| formula | space group | system | method | remark | result |
|---|---|---|---|---|---|
| Pb3HfZrTiO9 | P3m1 | +2% biaxial strain in the (0001) plane, other dimensions held | PET-MAD-S 1.6 (machine-learned potential) | - | E<sub>strained</sub> − E<sub>unstrained</sub> 11.49 meV per atom; average in-plane stress (tensile positive) 6.350 GPa |
| Sc<sub>2</sub>AlInN<sub>4</sub> | Pmm2 | -2.4% biaxial strain in the (001) plane, other dimensions held | PBEsol | doubtful | E<sub>strained</sub> − E<sub>unstrained</sub> 22.16 meV per atom |
| SiO2 | P3121 | +1.2% biaxial strain in the (0001) plane | PET-OMAD-S (machine-learned potential) | - | E<sub>strained</sub> − E<sub>unstrained</sub> 0.934 meV per atom; average in-plane stress (tensile positive) 0.957 GPa |
| rock-salt titanium carbide | - | +2% uniaxial strain along [001], other dimensions held | GFN1-xTB (tight binding) | - | E<sub>strained</sub> − E<sub>unstrained</sub> 5.437 meV per atom; uniaxial stress (+ tensile, − compressive) 8.302 GPa |
| ordered Mg<sub>0.5</sub>Zn<sub>0.5</sub>O | R3m | -2.4% biaxial strain in the (0001) plane | revPBE+D3 | - | E<sub>strained</sub> − E<sub>unstrained</sub> 10.05 meV per atom; average in-plane stress (tensile positive) -5.495 GPa |
| CdHgBr<sub>2</sub>I<sub>2</sub> | P-4m2 | -3% biaxial strain in the (001) plane | PBE+D3(BJ) | - | E<sub>strained</sub> − E<sub>unstrained</sub> 4.452 meV per atom; average in-plane stress (tensile positive) -0.652 GPa |
| magnetite (iron(II,III) oxide) | Fd-3m | +2.4% uniaxial strain along [111], other dimensions held | PBE | not the ground state; doubtful | E<sub>strained</sub> − E<sub>unstrained</sub> 3.617 meV per atom |
| FeAg | R-3m | +1.6% biaxial strain in the (10-10) plane | EAM (force field) | - | E<sub>strained</sub> − E<sub>unstrained</sub> 4.502 meV per atom; average in-plane stress (tensile positive) 2.995 GPa |